diamond-cubic Ge, W_Ge, at the measured lattice, charge -1, spin 1/2, about D2d symmetry, nucleus: W with 4 Ge at 2.44 to 2.45 Å, part of the defect and with the most spin by DD-PBE0 on HSE06 geometries (remark: transition-metal guests' couplings missed their lab check; much of the isotropic part may be the PAW potential's error; the PAW potential made test molecules' isotropic parts too large; the orbital term is left out, and may be large; the isotropic part lacks core polarization) -> isotropic ¹⁸³W hyperfine coupling a -44.2 MHz